Computed values

## orthoferrite SmFeO3 in Pnma, no. 62
HSE06+D3 results
remark: 4f levels left out
calculated minimum direct band gap: 3.61 eV
observed: optical gap 2.06 eV